DFT results

Formula; Space group; Case; Functional; Remark; Result; observed
CrMoN2; P-3m1, trigonal; +3% biaxial strain in the (0001) plane; PBE; doubtful; calculated band gap E_g 0.00 eV; -
CdAuSb; P4/nmm, tetragonal; -; r²SCAN+rVV10; -; density of states at the Fermi level 0.313 states/eV per atom; -
Ga2Al2SbPAs2; Aem2, orthorhombic; -3% biaxial strain in the (010) plane; r2SCAN; -; cell volume per atom 22.7 Å^3/atom; -
MgHgTe2; P3m1, trigonal; -; MACE-MPA-0 (machine-learned potential); -; "stiffness matrix element C44 11.05 GPa; ν (Hill average) 0.328; v_L (polycrystal) 3.046 km/s; S-wave velocity of the polycrystalline material 1.540 km/s; Debye temperature derived from elastic moduli 155.9 K"; -
ZrTiO4 (zirconium titanate); I-4m2, tetragonal; +1.5% uniaxial strain along [001]; rigid-ion Morse (force field); -; lowest ω_opt(Γ) (< 0 if imaginary) 211.7 cm-1; -
LaAgO2; P6_3/mmc, hexagonal; at 20 GPa; r2SCAN; -; calculated minimum direct energy gap 3.333 eV; -
BAl2N3; P3m1, trigonal; -; HSE06@PBE; -; calculated band gap E_g 4.34 eV; -
Ga2InP2As; Imm2, orthorhombic; -; PBEsol; -; longest center-to-vertex distance in the In coordination polyhedron 2.586 angstrom; -
hcp Nb; P63/mmc; -; LDA; -; near-Fermi-level density of states (DOS, window half-width ≈ 0.2 eV) 1.318 states/eV per atom; -
FeSb2 (iron diantimonide); I4/mcm, tetragonal; -; PBEsol; not the ground state; "ρ 8.727 g cm⁻³; nearest-neighbor distance averaged over all atoms 2.767 angstrom; unit-cell parameter a 6.393 angstrom; c 5.575 angstrom; minimum pair distance r_min around Fe sites 2.767 angstrom"; FeSb2 (loellingite, Pnnm): density 8.16 g/cm³ (298 K)
AgMnF5; Immm, orthorhombic; -; PBE+U; -; cell volume per atom 15.0 Å^3/atom; -
Zr2SnPtS8; -; two-dimensional (2D) nanosheet; LDA; -; "nearest-neighbor distance averaged over all atoms 2.438 angstrom; distance between the outermost atomic planes 2.986 angstrom; unit-cell parameter a 7.137 angstrom; b 12.21 angstrom; average distance from the S site to its 3 nearest neighbors 2.505 angstrom"; -